Calculated properties

La4GePTe2 (P2/m), Br substituting for P, 1 in 4
functional: hybrid DFT (HSE06)
substitutional energy: 0.40 eV

Ni2AgCuIn2 (11-20) surface (P3m1), film 8.7 angstroms in thickness
functional: TM
workfunction: 4.42 eV

In3S4 (I41/amd), Zn substituting for In (6-fold site), 1 in 12
functional: PBEsol+D3(BJ)
remark: doubtful: it includes the strain energy of another functional's geometry
substitutional energy: -0.54 eV

Cu5In (Cmmm), Zn atom occupying a Cu lattice site (Zn_Cu) (site 1 of 3), substituted fraction x = 1/30
functional: hybrid DFT (HSE06)
substitutional energy: -0.02 eV